Task: estimate the r²SCAN result for Ce₂TiWN₆ (P2₁/c).
Answer: energy above the convex hull 36 meV/atom, energy of cohesion 6.31 eV atom⁻¹, ρ 8.23 g/cm^3 and spin-orbit-corrected formation energy per atom -1.375 eV atom⁻¹

Q: What does r²SCAN give for β-lithium nitride?
A: The incompressibility is 71 GPa.